Computed values

ordered In2Si0.5Ge1.5O7 (No. 166) by HSE06+BSE -> n_BSE(589 nm) 2.064
BaPdSnSi2 (No. 107), sheared by +3% between the [001] and [110] axes by MACE-MPA-0 (machine-learned potential) -> strain energy 2.622 meV/atom, shear stress 1.224 GPa
Hf3Ti3In2 (C222) by HSE -> E_f -0.13 eV/atom
Nb8Ga (No. 69) by SevenNet-l3i5 (machine-learned potential) -> K0 165 GPa
OF2 (No. 141), at a pressure of 2 GPa by r2SCAN+D3(BJ) (remark: doubtful: two programs disagree under rVV10) -> volume 13.6 A^3/atom
LiBa4CuC2O10 (No. 121), -0.75% strain applied along the [100] axis by PET-OMAD-S+D3(BJ) (machine-learned potential) -> lowest zone-center optical phonon frequency (negative if imaginary) 68.46 1/cm
RaZrO3 (No. 221) by r²SCAN -> lowest zone-center optical phonon frequency (negative if imaginary) 120.2 1/cm, orientationally averaged electronic relative permittivity εr,∞ 4.558, long-wavelength refractive index n∞ averaged over polarisation directions 2.135, Δn (ne − no) 0.000
PdPt3Te4 (No. 12) by PET-MAD-S 1.6 (machine-learned potential) -> maximum zone-centre phonon frequency ω_max of the modelled cell 159.3 1/cm, E_mix (ref. PdTe and PtTe, both P63/mmc) -3.484 meV/atom